Simulation summary

- ZnGa2SiN4 (I-42m), at the lattice parameters of ZnGa2GeN4: G0W0+BSE refractive index at 589 nm with excitons 2.285